Computed values

According to LDA, V₅Pd (Cmmm, #65) (-2.25% uniaxial strain along [001]) has a volume per atom of 12.7 Å^3/atom.
In experiments on ZnTe (F-43m), the band gap is 2.28 eV (298 K). At the DD-RSH-CAM level, ZnTe (F-43m) shows a computed direct gap E_g,dir of 2.604 eV.